Calculated properties

PBEsol on r²SCAN geometries predicts that one impact of a neutral 50 eV Ar atom on monoclinic HfO2(-111) after chlorination, with terminal and bridging Cl densities of 2.3 and 6.9 per nm² (incident along the normal, aimed at a point 0.1 Å from the middle of the widest gap between the top atoms, trajectory axis 0.14 Å from O sitting 0.6 Å below the top and 1.89 Å from Hf sitting 0.1 Å below the top, slab temperature 0 K) (remark: not checked against measurements; the slab is thin for this impact; one trajectory, not a mean) has a post-impact energy change, relaxed slab holding the Ar plus departed species at rest, referenced to the pristine slab plus free projectile of 5.92 eV.